orthorhombic Ba2HfSTe2Se [Immm, no. 71] was studied in MS-PBEl, where its cell volume per atom equals 33.1 Å³/atom.
Within DFT-LDA, Ag2Ga2SeTe3 [Fmm2] (remark: doubtful: it includes the strain energy of another functional's geometry) is found to have a ΔH_f of -0.05 eV per atom.
Within DFT (PBEsol), rhombohedral PNi2GaO6 [R3, no. 146] is found to have a net spin moment of 0.00 Bohr magnetons per atom.
Within DFT-LDA, triclinic C10HgMn2O10 [P-1, no. 2] is found to have a computed lowest direct bandgap of 2.895 eV.